Computed values

At the PET-MAD-S 1.6 (machine-learned potential) level, PbCd3Se2S2 in Cm shows a transverse speed of sound in a polycrystal of 1.464 km/s and an elastic Debye temperature of 161.4 K. At the HSE06 hybrid DFT level, La substituting for Y in Y3AlO in Pm-3m (1 in 24) shows a density of states within about 0.4 eV of the Fermi level of 0.500 states/eV per atom. According to GGA-PBEsol, S_Cl (site 1 of 2) in Cs2AgPbCl6 in I4/m (1/18 substitution) has a lattice constant a of 7.493 Å, a lattice constant c of 10.48 Å, a mean distance from the doped site to its 2 nearest neighbours of 2.478 Å and a change in volume per atom of -1.178 %. According to HSE06 hybrid DFT, a (101)-oriented Sc2Rh4Pt2B surface in I4/mmm (13.8 Å slab) has a work function of 4.7 eV. At the DFT-LDA level, CsRbHCl in R3m shows a calculated band gap of 2.8 eV. At the r2SCAN meta-GGA level, Zr6B3N2 in C2/m shows a formation energy of -1.1 eV per atom. At the r²SCAN+rVV10 level, Fe_Al^{×} in FeAlF6 in P-31c (48-atom simulation cell, with respect to the elemental phases) (remark: doubtful: it includes the strain energy of another functional's geometry) shows a formation energy of 5.2 eV. At the PET-OMat-S (machine-learned potential) level, a (110)-oriented V4WIr5 surface in P4/mmm (3.9 Å slab) shows a surface energy of 2.9 J/m². At the r²SCAN+rVV10 level, a (11-20)-oriented Ni3C surface in P6322 (4.5 Å slab) shows a density of states within about 0.2 eV of the Fermi level of 0.766 states/eV per atom. At the HSE06 hybrid DFT level, V_Al^{×} (site 1 of 2) in NbPt12Al3 in P4/mmm (32-atom simulation cell, with respect to the elemental phases) (remark: doubtful: it includes the strain energy of another functional's geometry) shows a formation energy of 4.3 eV. According to rVV10, an atomically thin sheet of Ga6Te4SeS in Cm (thickness of 2 layers) (remark: doubtful) has an electron affinity of 4.3 eV. At the r²SCAN+SOC level, W_Mo in MoRu5 in Amm2 (1/6 substitution) shows a density of states within about 0.4 eV of the Fermi level of 0.838 states/eV per atom. At the r²SCAN+D3(BJ) level, Ti2Sn in Cmcm shows a formation energy of -0.4 eV per atom. According to GGA-PBEsol, YSc2AlInN5 in C2/m has an energy of mixing from YSc2In2N5 and YSc2Al2N5 in the C2/m structure of 12.47 meV/atom. At the OFR2 level, a (110)-oriented Y5Ru4Ni surface in P4/mmm (4.8 Å slab) (remark: doubtful) shows a density of states within about 0.2 eV of the Fermi level of 0.692 states/eV per atom. At the optB86b-vdW level, V4W in R-3m shows a density of states within about 0.2 eV of the Fermi level of 1.469 states/eV per atom. According to HSE06 hybrid DFT, a (110)-oriented Au4Ag4Sn surface in I4/mmm (6.3 Å slab) has a work function of 4.4 eV. At the GGA-PBEsol level, a (110)-oriented CaScSe2 surface in P4/mmm (8.4 Å slab) shows a density of states within about 0.2 eV of the Fermi level of 0.341 states/eV per atom. According to PBEsol+SOC, a (110)-oriented HoNiBi surface in F-43m (4.5 Å slab) has a magnetic moment of 1.2 μB per atom. At the WC level, a neutral In vacancy in Y2ScInN4 in Cmmm (32-atom cell, from the pure elements) (remark: doubtful: it includes the strain energy of another functional's geometry) shows a formation energy of 4.3 eV. According to HSE06 hybrid DFT, a (10-10)-oriented slab of V2W (t_film ≈ 11 Å, surface ∥ parent {211}_cubic, outermost V → Cr) has a calculated band gap of 0.0 eV. According to GGA-PBEsol, V_Se^{×} (site 3 of 3) in CoCr2SSe3 in P1 (supercell size: 28 atoms) (remark: doubtful) has a mean outward shift of the defect site's first shell of neighbours of 0.104 Å and a largest shift of a host atom of 0.211 Å. At the r2SCAN meta-GGA level, Pt_Y in rocksalt YN (1/16 substitution) shows a substitution energy of 6.5 eV. At the vdW-DF-cx level, a (100)-oriented Ca2MgNi2 surface in Immm (6.2 Å slab) shows a calculated band gap of 0.0 eV.